First-principles data

Within rev-vdW-DF2, the reaction CH3CH(CH3)OH* → CH3C(CH3)OH* + H* on Ru(0001) precovered with 9.8 CO per nm² (1.02 nm² cell) (remark: this method missed its lab check on clean surfaces' barriers; the barrier may be too high, as the path starts above the reactants' lowest state; the barrier may be too low, as DFT didn't follow the whole path) is found to have an activation energy from the adsorbed reactant of 1.12 eV. In–As bond scission in In(OH)2(H2O)-AsH2, a molecular model of InAs, via acidic hydrolysis with H3O⁺ in water (6 more waters included explicitly, 1 mol dm⁻³ etchant, proceeds by hydrolysis) was studied in ωB97M-V/C-PCM//B3LYP-D4 (remark: this method missed its lab check; the metal has fewer neighbors than in many solids, so may react far more easily than its film; the metal may hold too few waters; ωB97M-V's barriers on metals are below measured ones), where its Gibbs free energy barrier at 25 °C (largest rise from the reactants or any preceding minimum) equals 109.7 kJ mol⁻¹ and its lg(k/s⁻¹) per bond from Eyring theory at 25 °C and c(etchant) = 1 mol/L equals -6.4. An arsenic–manganese defect pair (As_N–Mn_Ga) in wurtzite GaN (charge -1, spin 5/2, about C3v symmetry, nucleus: Ga with 4 N at 1.90 to 1.96 Å, 3.23 Å from the atom with the most spin, mean of 6 alike) was studied in DD-PBE0 on HSE06 geometries, where its CQ(⁶⁹Ga) equals -15.5 MHz and its site spin magnetisation (Voronoi-cell integration) equals 0.010 electrons. Within r2SCAN+rVV10, Si2H6 adsorbed on hydroxylated wurtzite ZnO(0001), with 5.6 bridging OH per nm² (coverage 0.92 per nm², intact) (remark: the slab has an unscreened polarization field; at best metastable, as a reacted form is lower in r2SCAN+rVV10; a bond of the surface opens; some Bader basins are ill defined) is found to have a net Bader charge of the adsorbate of 0.20 e. Within r2SCAN+rVV10, the polar Pca2₁ phase of HfO2 with 6.25 cat.% Y and compensating vacancies on 1.56% of O sites ((001) film with εxx = εyy = +1% in the film plane, one Hf30Y2O63 SQS supercell, homogeneous reversal via space group Pbcm, O atoms traversing the cation planes) (remark: this method missed its lab check; real films switch at far lower fields) is found to have an intrinsic coercive field from the maximum slope of the switching path, forward of 18.1 MV/cm and a backward-switching intrinsic Ec, from the steepest gradient of the energy–polarization path of 17.6 MV/cm. Within harmonic transition-state theory on RPBE//rev-vdW-DF2, the reaction CH3CH2OH* → CH3CHOH* + H* on Rh(111) precovered with 1.9 (MeCp) per nm² (1.57 nm² cell) is found to have a log10 of the reverse rate constant in s⁻¹ at 300 °C, per site at unit coverages of 9.4. Within PBEsol at r2SCAN's lattice, sulfur replacing oxygen (S_O) in α-quartz SiO2 (#154) (q = 0, point group C1) is found to have a ⟨d(S–Si)⟩ over 2 Si neighbors of the defect S of 2.082 Å. Within DFT-r2SCAN, Si+Ce co-substituted Hf0.5Zr0.5O2 with the tetragonal P42/nmc structure (cation-site fractions: 3.12% Si, 3.12% Ce) (fully relaxed, single Hf15Zr15SiCeO64 SQS) (remark: not checked against measurements; the tetragonal cell is distorted, and is tetragonal only on average) is found to have an average high-frequency dielectric constant ε∞ of 4.90. Within HISS, interstitial Cu near the interface of HfO2/SiO2 on Si(001) (model 2) (2.4 Å into the amorphous SiO2 from interface 3, the second interface of SiO2 with HfO2, bonded to 2 O at charge +1) (remark: one site in one model; shallow levels aren't counted) is found to have a stable charge state throughout the Si band gap of 1 e. the SiH3CH3* → CH3* + SiH3* step on Si-terminated C54 TiSi2(111) at an Cl pre-coverage of 10.3 nm⁻² (lateral cell area: 1.36 nm²) was studied in harmonic transition-state theory on rev-vdW-DF2 (remark: this method missed its lab check on clean surfaces' barriers; the layer has a lower arrangement that the search missed; the barrier may be too high, as the path starts above the reactants' lowest state; the surface itself rearranges; counts from the reactant's rearranged layer; the top may be too high, as its layer is in a higher form than the reactant's; may include a further rebuilding of the surface), where its log10(reaction probability per collision from the gas) at 300 °C, site blocking by the layer ignored equals -26.2. Calcium diffusion via vacancies in NbSi2 (#180) (Si-substitutional, in a pair with V_Si, rich limits at Δμi = 0 or zero vacancy formation energy, whichever is reached first, without other compounds) was studied in optB86b-vdW on r2SCAN geometries (remark: the same calculation in r2SCAN missed its lab check; diffusion in real samples may be far faster), where its activation energy for diffusion including vacancy formation in the niobium-rich limit equals 2.09 eV and its activation energy for diffusion including vacancy formation in the silicon-rich limit equals 2.89 eV. Within HSE06+D3(BJ)//r2SCAN+rVV10, a Si monomer on bare InAs(110) (remark: not checked against measurements; the adatom is metastable, as it's lower once it enters or rearranges the surface) is found to have an adsorption energy relative to the free atom (negative = bound) of -2.977 eV. Within RPBE at r2SCAN's lattice, Si on Zr's site next to a vacancy of O in monoclinic ZrO2 (P21/c) (charge +2, at a 4-fold site of O and a 3-fold site of O, C1 symmetry, local vibrational mode: the highest of 2, mainly a stretch of O-Si) (remark: its lab check passed, but had no case like this; may lie within the host's longitudinal optical band) is found to have a harmonic vibrational wavenumber of 825 cm-1. An ordered monolayer of the carboxylic acid C9H18O2 (R-COOH → RCOO* + ½ H2, R = octyl) on clean Al(111) single-crystal surface (packing density 3.63 molecules/nm², 1 per supercell) was studied in r2SCAN+rVV10 on rev-vdW-DF2 geometries (remark: this kind of calculation missed its lab check; such changes were mostly too negative; a thicker slab binds a little more weakly), where its change in work function after coating (Δφ) equals -1.62 eV. gaseous CoCl2(SMe2) (name: dichloro(dimethyl sulfide)cobalt) was studied in binary-encounter-Bethe (BEB) theory on G0W0 levels//ωB97X-D3(BJ) (remark: not checked against measurements), where its electron-impact ionisation rate coefficient for Maxwellian electrons at kT = 2 eV equals 4.3e-16 m³/s, its electron-impact ionisation rate coefficient for Maxwellian electrons at kT = 3 eV equals 3.7e-15 m³/s, its electron-impact ionisation rate coefficient for Maxwellian electrons at kT = 5 eV equals 2.5e-14 m³/s and its electron-impact ionisation rate coefficient for Maxwellian electrons at kT = 10 eV equals 1.3e-13 m³/s. Within DFT-r2SCAN, a Ga atom (neighbours O at 1.85, 1.87, 1.87 and 1.90 Å; nearest metal Ga at 2.97 Å; 2.41 Å from the defect) at interstitial H (charge +1; as a hydroxyl; nearest metals Ga at 2.4 Å, Ga at 2.7 Å, Ga at 3.1 Å, Ga at 3.3 Å and Ga at 3.3 Å) in amorphous Ga2O3 (remark: not checked against measurements; a learned potential made the glass; without the cell's charged background, about 0.2 eV higher per unit of positive charge; with the core hole its sign may differ) is found to have an initial-state Ga 1s core-level shift (CLS) from the mean Ga binding energy in the defect-free film of 0.65 eV and a Ga 1s binding energy shift without final-state effects, relative to the same atom in the absence of the defect of 0.24 eV. Within DFT-HSE06, germanium replacing lanthanum (Ge_La) in hexagonal La2O3 (net spin moment: 0 μB for charge -1, 1 μB for charge -2) (remark: one charge is never the lowest (negative U); such energies were too low in their lab check) is found to have an E_abs for electron photoemission to the conduction band from q = -2 (vertical) of 2.43 eV. An N atom (bonded to 2 C and Zr) of intact adsorbed Zr(NEtMe)4 on distorted, bare (100) slab of cubic TaN (at a coverage of 0.65/nm²) was studied in r2SCAN+rVV10 (remark: the thin slab distorts; the surface is metastable, as it has a lower form), where its interatomic distance between bonded N and C atoms equals 1.45 Å, its interatomic distance between bonded N and Zr atoms equals 2.11 Å and its height above the topmost non-hydrogen atom of the adsorbate-free surface equals 4.2 Å. Within ωB97M-V//ωB97X-D3(BJ), gaseous SbMe2(tBu) (name: (tert-butyl)dimethylantimony) (remark: not checked against measurements) is found to have a vertical ionization energy of 8.02 eV and a first adiabatic ionization energy of 7.55 eV. isolated Nb atom on defective free-standing ML GaSe (one V_Se, upper face) was studied in HSE06+rVV10 on r2SCAN+rVV10 geometries (remark: not checked against measurements; a trap on the path costs more to leave; from below, a trap on the path costs more to leave; assumes that the spin changes freely; leaving the opening costs more; this method shows no barrier at that structure), where its through-sheet diffusion barrier from below, starting at the landing site equals -0.05 eV. A Ga atom (bonded to 4 O; 2.70 Å from the defect) at interstitial H (charge +1; as a hydroxyl; nearest metals Ga at 2.4 Å, Ga at 2.5 Å, In at 2.6 Å, Ga at 2.7 Å and In at 3.0 Å) in In-Ga-Zn oxide (amorphous, 1:2:1 metal atomic ratio) was studied in DFT-r2SCAN (remark: such values missed their lab check; a learned potential made the glass), where its ⁷¹Ga NMR quadrupolar coupling parameter C_Q equals -17.1 MHz and its quadrupolar asymmetry parameter ηQ equals 0.42. A nitrogen–tungsten defect pair (N_O–W_Hf) in ZrHfO4 (#7) (polar orthorhombic phase, Hf and Zr in alternate (001) planes, charge -1, spin 1, on the O site with 2 Hf and 2 Zr at a mean 2.19 Å, about C1 symmetry, nucleus: W with 1 N at 2.05 Å and 6 O at 2.06 to 2.30 Å, part of the defect and with the most spin) was studied in DFT-HSE06, where its site spin magnetisation (Voronoi-cell integration) equals 1.498 electrons, its l = 0 projected spin population in the atom's PAW sphere equals 0.069 electrons, its local p-channel spin population (PAW-sphere projection) equals 0.005 electrons, its d-projected spin magnetization within the atom's PAW sphere equals 1.424 electrons and its f-projected spin magnetization within the atom's PAW sphere equals 0.001 electrons. Within HISS, F on O's site in amorphous InGaZnO4 of low density (5.53 g/cm³) (at an O site originally bonded to Ga at 1.90 Å, Zn at 2.02 Å, In at 2.11 Å, Zn at 2.12 Å) (remark: a learned potential made the glass; not checked against measurements; one site in one model; it settled at another place or with other bonds) is found to have a Fermi level, counted upwards from the conduction band minimum, at which the ion takes two electrons and parts into a neutral O vacancy and a distant ion (charge +1) of 0.11 eV. Within rev-vdW-DF2, the dissociation of Al(CH3)2Cl* into Al(CH3)2* and Cl* on the Al-terminated θ-CuAl2(001) surface precovered with 6.8 I atoms/nm² (lateral cell area: 1.46 nm²) (remark: the saddle has no imaginary mode on a rigid slab; the surface itself rearranges) is found to have an Al-Cl bond length in the transition state (breaking bond) of 2.71 Å, a net atomic Bader charges summed over the adsorbate in the transition state of -0.15 e and a ZPE correction to the forward barrier of 0.00 eV. the first intermediate in the aqueous cleavage of the Si-P bond of Si(OH)3-PH2 (a cluster model of phosphorus-doped silicon) by OH⁻ (3 further explicit waters, etchant at 1 mol/L, associative path; at this point: adduct) was studied in ωB97M-V/SMD//B3LYP-D4, where its bond order (Wiberg) of the Si–P linkage to the departing fragment equals 0.83, its IAO-derived charge of the silicon center equals 1.61 e and its q_IAO(leaving P) equals -0.26 e. Within B3LYP-D4/C-PCM, HF2⁻ attack on Si(SiH3)3-H (a cluster representing silicon) with Si–H cleavage in water (plus 6 explicit H2O, etchant conc. 1 M, proceeding associatively) (remark: this method missed its lab check) is found to have an increase in Gibbs energy at 25 °C across the pair of points setting the barrier in ωB97M-V of 114.7 kJ mol⁻¹. Within rev-vdW-DF2, the decomposition of adsorbed SiH2Br2 to adsorbed SiH2Br and adsorbed Br on silicon-terminated HfSi(210) (indexed with b < c < a) (remark: this method missed its lab check; it probably has a faster way to split) is found to have an activation energy from the adsorbed reactant of 0.25 eV and an apparent activation barrier, referenced to the gas-phase reactant of -1.79 eV. Within RPBE on r2SCAN geometries, V dissolved in W2C (#162) (chemical potentials bounded by the elemental phases or spontaneous vacancy formation, competing compounds not considered) (remark: the same calculation in r2SCAN missed its lab check) is found to have an activation energy for W-vacancy-mediated diffusion at equilibrium under W-rich conditions, referenced to the most stable site of 3.94 eV and a C-rich equilibrium activation enthalpy of diffusion via V_W, with its most stable site as the zero of energy of 3.89 eV. Within r2SCAN+rVV10, H-saturated 4H-SiC(000-1) (one H on each topmost C) after 2.0 HCl/nm² of adsorption (A = 0.98 nm² per surface cell) (remark: a rebuilt layer, which a real surface needn't reach; from a provisional projection; on the hexagonally stacked one of this polytype's two terraces) is found to have a mean ICOHP of the intact C–Si back bonds before modification, for surface C bonded to 1 H of the added atoms of -7.20 eV and a final-state average ICOHP of the unbroken back bonds to Si of surface C atoms having 1 added H neighbors of -7.36 eV. Within DFT-HSE06, manganese replacing hafnium (Mn_Hf) in HfSiO4 (#141) (charge -1, spin 2, about C2v symmetry, nucleus: Mn with 6 O at 1.97 to 2.22 Å, part of the defect and with the most spin) (remark: not checked against measurements) is found to have an e²Qq/h (⁵⁵Mn) of 57.5 MHz and an electric field gradient asymmetry parameter of 0.37. Within r2SCAN+rVV10 with HSE06 band edges, interstitial Mn in 3R-MoS2 (R3m) (remark: a lower state may be missing; less sure for a partly filled d or f shell; a charge may not be stable) is found to have a (1+/1-) defect level above the top of the valence band of 1.36 eV and a (1+/1-) defect level below the bottom of the conduction band of 0.07 eV. The reaction O-InMe2* + H2O → O-InMe(OH)* + CH4 (co-reactant's ligand exchange; following O-H* + InMe3 → O-InMe2* + CH4; the grafted In is bonded to one O and one OH of the surface) on hydroxylated monoclinic HfO2(-111), with 2.3 terminal OH and 2.3 bridging OH per nm² (lateral cell size 1.31 nm²) was studied in transition-state theory on HSE06-D3(BJ)//r2SCAN+rVV10 (remark: r2SCAN+rVV10 missed its lab check on barriers; a higher saddle may lie on the way; a lower path may exist; the barrier may be largely the molecule's release from another site), where its log10 of the barrier-crossing rate in s⁻¹ per vacant site from the gas phase at 400 °C and 1 Torr equals 2.3, its common logarithm of the rate coefficient in s⁻¹ for reaction from the adsorbed state at T = 100 °C equals -3.4, its common logarithm of the rate coefficient in s⁻¹ for reaction from the adsorbed state at T = 200 °C equals -0.1, its common logarithm of the rate coefficient in s⁻¹ for reaction from the adsorbed state at T = 300 °C equals 2.1 and its common logarithm of the rate coefficient in s⁻¹ for reaction from the adsorbed state at T = 400 °C equals 3.6.